DFT results

Ge4NF4Cl, two-dimensional structure by HSE06@PBE (remark: doubtful) => ionisation energy 5.97 eV